First-principles data

- BaGaAlTe4 (P4/nbm, No. 125): r²SCAN+rVV10 percent change of axes for 1 percent of volume (a) 0.40, percent change of axes for 1 percent of volume (c) 0.20
- nickel chromate (Cmcm, No. 63): r²SCAN+U percent change of axes for 1 percent of volume (a) 0.08, percent change of axes for 1 percent of volume (b) 0.42, percent change of axes for 1 percent of volume (c) 0.50
- Cu2MgSiSe4 (Pmn2_1, No. 31): r2SCAN percent change of axes for 1 percent of volume (a) 0.33, percent change of axes for 1 percent of volume (b) 0.37, percent change of axes for 1 percent of volume (c) 0.29
- barium bismuth tantalate (I4/mmm, No. 139): r2SCAN percent change of axes for 1 percent of volume (a) 0.15, percent change of axes for 1 percent of volume (c) 0.69
- RuIrO4 (I4_1md, No. 109): r2SCAN percent change of axes for 1 percent of volume (a) 0.40, percent change of axes for 1 percent of volume (c) 0.19
- Ca2GeS4 (Pnma, No. 62): r²SCAN+rVV10 percent change of axes for 1 percent of volume (a) 0.52, percent change of axes for 1 percent of volume (b) 0.28, percent change of axes for 1 percent of volume (c) 0.21
- Sc5SiS4 (I4/m, No. 87): r2SCAN percent change of axes for 1 percent of volume (a) 0.34, percent change of axes for 1 percent of volume (c) 0.32
- Ca2NiCoN2 (Pmmm): r2SCAN percent change of axes for 1 percent of volume (a) 0.28, percent change of axes for 1 percent of volume (b) 0.21, percent change of axes for 1 percent of volume (c) 0.51
- alpha-VIr: r2SCAN percent change of axes for 1 percent of volume (a) 0.31, percent change of axes for 1 percent of volume (b) 0.36, percent change of axes for 1 percent of volume (c) 0.33
- ScSbS3 (P21/m): r²SCAN+rVV10 percent change of axes for 1 percent of volume (a) 0.14, percent change of axes for 1 percent of volume (b) 0.14, percent change of axes for 1 percent of volume (c) 0.72
- double perovskite YNMO: r²SCAN+U percent change of axes for 1 percent of volume (a) 0.35, percent change of axes for 1 percent of volume (b) 0.31, percent change of axes for 1 percent of volume (c) 0.35
- CsErZnSe3 (Cmcm, No. 63): r²SCAN+rVV10 percent change of axes for 1 percent of volume (a) 0.23, percent change of axes for 1 percent of volume (b) 0.56, percent change of axes for 1 percent of volume (c) 0.21
- CsBa2Cr2F11 (I4/mmm, No. 139): r²SCAN+U percent change of axes for 1 percent of volume (a) 0.49, percent change of axes for 1 percent of volume (c) 0.02
- ZnAs2O4 (P21/c): r²SCAN+rVV10 percent change of axes for 1 percent of volume (a) 0.25, percent change of axes for 1 percent of volume (b) 0.32, percent change of axes for 1 percent of volume (c) 0.42
- Pd3S (Cmcm, No. 63): r2SCAN percent change of axes for 1 percent of volume (a) 0.00, percent change of axes for 1 percent of volume (b) 0.03, percent change of axes for 1 percent of volume (c) 0.97
- Na3Sr3GaP4 (P63mc): r²SCAN+rVV10 percent change of axes for 1 percent of volume (a) 0.34, percent change of axes for 1 percent of volume (c) 0.31
- GaNbO4 (C2/m): r2SCAN percent change of axes for 1 percent of volume (a) 0.38, percent change of axes for 1 percent of volume (b) 0.28, percent change of axes for 1 percent of volume (c) 0.33
- titanium diantimonide (I4/mcm, No. 140): r2SCAN percent change of axes for 1 percent of volume (a) 0.27, percent change of axes for 1 percent of volume (c) 0.45
- titanium disulfide (P6_3/mmc, No. 194): r²SCAN+rVV10 percent change of axes for 1 percent of volume (a) 0.11, percent change of axes for 1 percent of volume (c) 0.78
- Ge4Te3Se (R3m): r²SCAN+rVV10 percent change of axes for 1 percent of volume (a) 0.16, percent change of axes for 1 percent of volume (c) 0.69
- MoRu3 (P-6m2): r2SCAN percent change of axes for 1 percent of volume (a) 0.35, percent change of axes for 1 percent of volume (c) 0.30
- Ru3Al2B2 (Cmmm, No. 65): r2SCAN percent change of axes for 1 percent of volume (a) 0.32, percent change of axes for 1 percent of volume (b) 0.38, percent change of axes for 1 percent of volume (c) 0.30
- CoNiSi4 (R-3m, No. 166): r2SCAN percent change of axes for 1 percent of volume (a) 0.33, percent change of axes for 1 percent of volume (c) 0.34
- zinc germanium nitride (I-42d, No. 122): r2SCAN percent change of axes for 1 percent of volume (a) 0.34, percent change of axes for 1 percent of volume (c) 0.31
- Sr6ScAl(BO3)6 (R-3, No. 148): r2SCAN percent change of axes for 1 percent of volume (a) 0.40, percent change of axes for 1 percent of volume (c) 0.20
- rhombohedral tricalcium silicate (R3m, No. 160): r2SCAN percent change of axes for 1 percent of volume (a) 0.28, percent change of axes for 1 percent of volume (c) 0.43
- Li(O2)4 (R-3m): r²SCAN+rVV10 percent change of axes for 1 percent of volume (a) 0.38, percent change of axes for 1 percent of volume (c) 0.24
- magnesium fluoride (Pbcn, No. 60): r2SCAN percent change of axes for 1 percent of volume (a) 0.39, percent change of axes for 1 percent of volume (b) 0.31, percent change of axes for 1 percent of volume (c) 0.30
- Cr3B4 (Immm, No. 71): r2SCAN percent change of axes for 1 percent of volume (a) 0.23, percent change of axes for 1 percent of volume (b) 0.52, percent change of axes for 1 percent of volume (c) 0.25
- La2IrIn8 (P4/mmm, No. 123): r2SCAN percent change of axes for 1 percent of volume (a) 0.32, percent change of axes for 1 percent of volume (c) 0.36
- BiCu3S4 (I-42m, No. 121): r2SCAN percent change of axes for 1 percent of volume (a) 0.32, percent change of axes for 1 percent of volume (c) 0.37
- tetragonal scheelite BVO (I4_1/a, No. 88): r2SCAN percent change of axes for 1 percent of volume (a) 0.27, percent change of axes for 1 percent of volume (c) 0.45